A phosphorus substitutional (P$_\text{Ge}$) in type-II clathrate Ge (site 8a at 0.12 0.12 0.12, in the growth that favours it most) was studied in r2SCAN with HSE06 band edges (remark: further charges may be stable), where its formation energy in the +1 charge state with the Fermi level at the valence band maximum equals -1.04 eV and its formation energy in the 0 charge state with the Fermi level at the valence band maximum equals 0.35 eV.

Within r2SCAN with HSE06 band edges, an indium interstitial (In$_\text{i}$) in Mg$_{2}$InPN$_{4}$ (Pmn2$_{1}$) (in equilibrium with the phases into which the crystal would decompose) (remark: further charges may be stable) is found to have a formation energy in the +3 charge state with the Fermi level at the valence band maximum of 0.01 eV.